Relaxed structures from a DFT study of an ordered monolayer of the phosphonic acid C6H6F9O3P (R-PO(OH)2 → RPO3H* + ½ H2, R = 1H,1H,2H,2H-perfluorohexyl) on bare Au(111)

They can include metastable forms, forms that only their symmetry keeps from distorting, and reference structures, such as a clean host or a free molecule. Many lattices were held, and may come from another functional. Learned potentials proposed many of the starting structures, and made any amorphous part.

A slab (16 Au, 6 C, 9 F, 5 H, 3 O and 1 P atoms), relaxed in rev-vdW-DF2 with the first 8 atoms held:
40
Lattice="-2.8994 5.0219 0 -4.3491 -2.5109 0 0 0 36" pbc="T T F"
Au -4.349 -0.837 1
Au -1.45 -0.837 1
Au -5.799 1.674 1
Au -2.899 1.674 1
Au -2.899 -1.674 3.367
Au -4.349 0.837 3.367
Au -1.45 0.837 3.367
Au -2.899 3.348 3.367
Au -5.794 0.01 5.736
Au -2.89 -0.001 5.735
Au -4.357 2.518 5.76
Au -2.903 5.001 5.776
Au -4.328 -0.823 8.102
Au -5.779 1.662 8.13
Au -2.87 1.673 8.093
Au -1.435 -0.795 8.152
O -1.808 -0.933 10.398
O -5.501 1.594 10.453
O -3.056 2.163 10.817
H -2.366 2.897 10.805
P -4.571 2.691 10.996
H -4.08 -1.764 12.55
C -4.839 2.783 12.777
H -3.056 -0.384 13.019
H -4.89 1.742 13.135
C -3.21 -1.465 13.161
H -3.954 3.243 13.242
F -1.439 1.467 14.514
C -3.532 -1.756 14.618
F -6.86 1.95 14.736
F -4.241 0.456 15.066
C -4.633 -0.847 15.238
F -5.301 3.392 15.389
F -2.85 2.291 16.698
C -4.941 -1.059 16.758
F -1.007 0.168 16.948
F -5.621 1.164 17.365
C -1.684 2.389 17.371
F -3.8 -0.847 17.477
F -1.895 2.01 18.653

A slab (16 Au, 6 C, 9 F, 5 H, 3 O and 1 P atoms), relaxed in rev-vdW-DF2 with the first 8 atoms held:
40
Lattice="5.7987 0 0 2.8994 5.0219 0 0 0 36" pbc="T T F"
Au 2.899 1.674 1
Au 5.799 1.674 1
Au 4.349 4.185 1
Au 7.248 4.185 1
Au 1.45 0.837 3.367
Au 4.349 0.837 3.367
Au 2.899 3.348 3.367
Au 5.799 3.348 3.367
Au 1.457 2.511 5.713
Au 4.353 2.505 5.744
Au 2.929 5.009 5.732
Au 5.797 5.02 5.757
Au 2.92 1.654 8.098
Au 5.829 1.652 8.091
Au 7.291 4.185 8.077
Au 4.396 4.169 8.187
O 2.608 1.883 10.292
O 4.459 3.739 10.516
P 3.178 3.096 11.034
H 6.912 3.96 11.038
O 7.846 4.27 11.078
H 1.492 1.479 12.656
H 4.092 1.679 12.685
C 3.403 2.54 12.742
C 2.053 2.13 13.349
H 3.885 3.333 13.334
H 7.242 3.023 13.559
F 2.806 0.124 14.387
F 5.898 0.357 14.588
C 2.238 1.366 14.644
C 0.899 1.128 15.406
F 3.1 2.036 15.481
F 6.088 2.342 15.569
F 4.438 4.224 16.648
C 0.99 0.44 16.804
F 7.443 4.588 16.805
C 5.429 0.258 17.557
F 1.793 1.185 17.62
F 4.893 1.453 17.882
F 2.763 4.585 18.693

A slab (16 Au, 6 C, 9 F, 5 H, 3 O and 1 P atoms), relaxed in rev-vdW-DF2 with the first 8 atoms held:
40
Lattice="-2.8994 5.0219 0 -4.3491 -2.5109 0 0 0 36" pbc="T T F"
Au -4.349 -0.837 1
Au -1.45 -0.837 1
Au -5.799 1.674 1
Au -2.899 1.674 1
Au -2.899 -1.674 3.367
Au -4.349 0.837 3.367
Au -1.45 0.837 3.367
Au -2.899 3.348 3.367
Au -2.882 0.011 5.743
Au -7.234 2.506 5.726
Au -4.342 2.487 5.779
Au -1.454 2.513 5.763
Au -4.296 -0.84 8.095
Au -5.738 1.7 8.128
Au -4.3 4.188 8.102
Au -2.832 1.637 8.17
O -6.368 1.724 10.282
O -2.714 1.706 10.483
H -4.12 0.684 11.103
P -1.989 2.928 11.083
O -4.816 0.02 11.384
H -3.915 3.259 12.341
C -2.852 3.228 12.641
H -3.952 -2.141 12.702
H -2.712 2.343 13.282
C -6.834 2.011 13.381
H -5.838 1.941 13.846
F -1.865 -0.059 13.893
C -0.617 -0.273 14.472
F -4.766 -0.432 14.659
F -3.63 3.617 15.253
C -4.685 -1.578 15.418
F -3.411 -1.693 15.894
F -2.573 1.214 16.179
C -1.295 1.082 16.644
F -5.383 0.955 16.906
F -1.214 -0.034 17.425
C -5.364 -0.212 17.585
F -4.169 -0.345 18.199
F -1.984 2.337 18.529

A slab (20 Au, 6 C, 9 F, 5 H, 3 O and 1 P atoms), relaxed in rev-vdW-DF2 with the first 10 atoms held:
44
Lattice="-1.4497 7.5328 0 -4.3491 -2.5109 0 0 0 36" pbc="T T F"
Au -4.349 -0.837 1
Au -1.45 -0.837 1
Au -2.899 1.674 1
Au -4.349 4.185 1
Au -1.45 4.185 1
Au -2.899 -1.674 3.367
Au -4.349 0.837 3.367
Au -1.45 0.837 3.367
Au -2.899 3.348 3.367
Au -1.45 5.859 3.367
Au -4.323 2.492 5.732
Au -5.773 5.018 5.744
Au -2.875 5.007 5.718
Au -2.882 -0.009 5.77
Au -1.43 2.479 5.781
Au -2.873 1.674 8.141
Au -4.302 4.17 8.135
Au -1.43 4.189 8.128
Au -2.838 6.636 8.13
Au -4.315 -0.891 8.152
O -3.327 1.627 10.362
O -4.132 -0.867 10.475
H -1.043 0.468 10.947
O -1.732 -0.258 11.041
P -3.252 0.258 11.047
H -1.528 3.29 12.246
H -4.952 2.285 12.431
C -3.757 0.494 12.766
C -0.734 3.781 12.837
H -3.846 -0.502 13.229
H -2.96 1.04 13.295
F -3.476 4.346 13.748
F -2.085 6.066 13.929
C -1.211 3.881 14.274
C -2.418 4.849 14.469
F -1.595 2.631 14.735
F -4.539 1.798 15.093
F -3.705 -1.851 15.396
F -2.284 -0.207 15.731
C -2.881 5.089 15.944
C -2.631 -1.455 16.119
F -3.248 3.898 16.495
F -1.845 5.612 16.664
F -2.981 -1.42 17.422

A slab (20 Au, 6 C, 9 F, 5 H, 3 O and 1 P atoms), relaxed in rev-vdW-DF2 with the first 10 atoms held:
44
Lattice="-1.4497 7.5328 0 -4.3491 -2.5109 0 0 0 36" pbc="T T F"
Au -4.349 -0.837 1
Au -1.45 -0.837 1
Au -2.899 1.674 1
Au -4.349 4.185 1
Au -1.45 4.185 1
Au -2.899 -1.674 3.367
Au -4.349 0.837 3.367
Au -1.45 0.837 3.367
Au -2.899 3.348 3.367
Au -1.45 5.859 3.367
Au -2.866 -0.021 5.733
Au -4.319 2.505 5.743
Au -1.421 2.495 5.718
Au -5.773 4.989 5.782
Au -2.877 5.012 5.769
Au -4.325 -0.832 8.129
Au -2.848 1.658 8.133
Au -4.312 4.133 8.149
Au -1.384 4.125 8.126
Au -2.87 6.697 8.143
O -1.84 -0.894 10.371
O -4.117 4.151 10.469
H -5.367 2.952 10.941
O -1.707 4.737 11.028
P -3.225 5.266 11.044
H -4.347 -1.571 12.199
H -3.322 -0.153 12.518
C -3.544 -1.179 12.848
C -3.723 5.491 12.769
H -3.879 4.492 13.206
H -2.896 5.971 13.314
F -1.942 2.005 13.728
F -4.796 1.113 14.003
C -4.071 -1.139 14.27
C -0.867 2.411 14.485
F -0.213 0.127 14.63
F -3.058 -0.84 15.154
F -3.599 3.297 15.438
F -2.123 4.893 15.768
C -1.34 2.627 15.96
C -2.505 3.654 16.15
F -1.756 1.436 16.474
F -4.643 0.58 16.704
F -2.838 3.689 17.458

A slab (20 Au, 6 C, 9 F, 5 H, 3 O and 1 P atoms), relaxed in rev-vdW-DF2 with the first 10 atoms held:
44
Lattice="-1.4497 7.5328 0 -4.3491 -2.5109 0 0 0 36" pbc="T T F"
Au -4.349 -0.837 1
Au -1.45 -0.837 1
Au -2.899 1.674 1
Au -4.349 4.185 1
Au -1.45 4.185 1
Au -2.899 -1.674 3.367
Au -4.349 0.837 3.367
Au -1.45 0.837 3.367
Au -2.899 3.348 3.367
Au -1.45 5.859 3.367
Au -2.875 -0.011 5.737
Au -5.77 5.002 5.72
Au -2.865 5.002 5.736
Au -4.317 2.48 5.766
Au -1.439 2.494 5.782
Au -4.299 -0.887 8.135
Au -4.331 4.201 8.111
Au -1.431 4.158 8.13
Au -2.85 6.675 8.131
Au -2.844 1.614 8.164
O -3.178 1.338 10.425
O -1.367 4.496 10.476
O -3.937 3.754 10.782
H -2.951 3.97 10.762
P -4.293 2.199 11.011
C -4.334 1.861 12.798
H -4.281 0.761 12.856
H -2.136 4.787 12.967
F -5.302 4.658 13.055
H -3.399 2.234 13.247
C -1.223 4.851 13.58
C -5.443 3.761 14.09
F -1.986 -0.902 14.16
F -0.773 1.54 14.455
H -1.368 4.209 14.463
F -4.309 3.875 14.882
C -2.315 6.735 14.945
C -0.817 0.658 15.505
F -3.193 1.018 15.708
F -2.441 5.882 16.011
F -4.047 -1.699 16.267
C -2.028 1.1 16.393
F -1.837 2.395 16.747
F -2.121 0.356 17.511

A slab (24 Au, 6 C, 9 F, 5 H, 3 O and 1 P atoms), relaxed in rev-vdW-DF2 with the first 12 atoms held:
48
Lattice="-4.3491 7.5328 0 -4.3491 -2.5109 0 0 0 36" pbc="T T F"
Au -4.349 -0.837 1
Au -1.45 -0.837 1
Au -5.799 1.674 1
Au -2.899 1.674 1
Au -7.248 4.185 1
Au -4.349 4.185 1
Au -2.899 -1.674 3.367
Au -4.349 0.837 3.367
Au -1.45 0.837 3.367
Au -5.799 3.348 3.367
Au -2.899 3.348 3.367
Au -4.349 5.859 3.367
Au -2.9 0.015 5.75
Au -0.012 -0.007 5.732
Au -5.811 5.019 5.733
Au -5.804 0.016 5.771
Au -7.246 2.51 5.759
Au -4.353 2.507 5.792
Au -4.339 -0.876 8.113
Au -2.933 1.635 8.117
Au -4.396 4.237 8.146
Au -5.851 1.714 8.156
Au -7.266 4.22 8.181
Au -5.791 6.683 8.164
O -2.442 1.653 10.297
O -5.953 1.627 10.47
H -4.651 2.79 11.043
P -2.445 2.988 11.054
O -3.956 3.492 11.211
H -4.886 -1.533 11.93
H -4.048 0.032 11.862
C -4.733 -0.585 12.469
C -1.74 2.624 12.68
F -1.85 -1.063 12.915
F -7.471 4.656 12.852
H -5.986 1.053 13.24
H -2.433 1.971 13.232
C -7.131 5.743 13.616
C -4.049 -0.888 13.785
F -4.254 4.914 14.009
F -5.553 3.147 14.102
F -3.649 0.286 14.408
F -4.913 -1.515 14.653
C -5.213 4.301 14.731
C -6.47 5.213 14.931
F -7.375 4.465 15.629
F -6.091 6.272 15.699
F -4.708 3.989 15.945

A slab (24 Au, 6 C, 9 F, 5 H, 3 O and 1 P atoms), relaxed in rev-vdW-DF2 with the first 12 atoms held:
48
Lattice="-4.3491 7.5328 0 -4.3491 -2.5109 0 0 0 36" pbc="T T F"
Au -4.349 -0.837 1
Au -1.45 -0.837 1
Au -5.799 1.674 1
Au -2.899 1.674 1
Au -7.248 4.185 1
Au -4.349 4.185 1
Au -2.899 -1.674 3.367
Au -4.349 0.837 3.367
Au -1.45 0.837 3.367
Au -5.799 3.348 3.367
Au -2.899 3.348 3.367
Au -4.349 5.859 3.367
Au -2.899 0.014 5.749
Au -0.011 -0.007 5.731
Au -5.809 5.018 5.733
Au -5.804 0.014 5.771
Au -7.246 2.509 5.759
Au -4.352 2.506 5.792
Au -4.338 -0.88 8.114
Au -2.928 1.629 8.118
Au -4.395 4.234 8.143
Au -5.848 1.708 8.154
Au -7.266 4.216 8.175
Au -5.79 6.68 8.164
O -2.481 1.664 10.308
O -5.964 1.628 10.474
H -4.692 2.834 11.015
P -2.488 3.009 11.046
O -3.995 3.543 11.144
H -4.169 -0.189 11.933
H -0.817 0.856 12.067
C -4.922 -0.7 12.559
C -1.852 2.655 12.704
F -6.619 5.834 12.874
H -6.011 1.097 13.219
H -2.619 2.107 13.273
F -8.136 4.277 13.335
C -7.542 5.423 13.805
C -4.289 -1.002 13.901
F -5.194 3.686 13.927
F -3.692 0.133 14.433
F -0.891 1.101 14.806
F -6.774 2.656 15.062
C -5.954 3.733 15.051
C -6.775 5.064 15.121
F -5.901 6.067 15.411
F -5.138 3.659 16.123
F -7.652 4.933 16.157

A slab (24 Au, 6 C, 9 F, 5 H, 3 O and 1 P atoms), relaxed in rev-vdW-DF2 with the first 12 atoms held:
48
Lattice="-4.3491 7.5328 0 -4.3491 -2.5109 0 0 0 36" pbc="T T F"
Au -4.349 -0.837 1
Au -1.45 -0.837 1
Au -5.799 1.674 1
Au -2.899 1.674 1
Au -7.248 4.185 1
Au -4.349 4.185 1
Au -2.899 -1.674 3.367
Au -4.349 0.837 3.367
Au -1.45 0.837 3.367
Au -5.799 3.348 3.367
Au -2.899 3.348 3.367
Au -4.349 5.859 3.367
Au -5.808 5.013 5.732
Au -4.355 7.526 5.732
Au -2.9 0.002 5.751
Au -7.235 2.503 5.757
Au -4.344 2.503 5.773
Au -1.457 2.517 5.791
Au -4.332 -0.894 8.125
Au -2.899 1.639 8.133
Au -5.854 1.7 8.144
Au -4.379 4.223 8.13
Au -7.258 4.206 8.171
Au -5.783 6.671 8.159
O -5.547 1.974 10.373
O -2.994 1.409 10.46
O -4.724 -0.397 10.921
H -1.354 1.883 10.861
P -4.411 1.179 11.011
H -4.027 3.673 12.115
C -4.347 1.583 12.771
F -6.558 3.464 12.929
F -5.04 5.846 12.922
C -4.2 3.098 13.038
H -3.492 1.031 13.182
H -5.247 1.169 13.252
F -3.194 -1.554 13.684
H -3.351 3.294 13.71
C -5.439 3.644 13.718
C -5.344 5.158 14.067
F -1.484 0.549 14.472
C -6.622 5.815 14.681
F -5.664 2.952 14.897
F -4.313 5.31 14.957
C -2.058 -0.318 15.345
F -7.15 5.014 15.649
F -3.27 0.181 15.699
F -1.294 -0.401 16.449
